formula & space group & functional & result \\
\hline
ZrMg & #164 & r2SCAN & average QTAIM charge of Mg 0.48 e \\
Ir5MoSc2B2 & #127 & r2SCAN & average QTAIM charge of Sc 1.70 e; average QTAIM charge of Mo 0.89 e; average QTAIM charge of Ir -0.88 e; average QTAIM charge of B 0.04 e \\
PbN3Br & #62 & r2SCAN & average QTAIM charge of Pb 1.35 e; average QTAIM charge of N -0.25 e; average QTAIM charge of Br -0.60 e \\
Mn3Si & #225 & r2SCAN & average QTAIM charge of Mn 0.13 e; average QTAIM charge of Si -0.38 e \\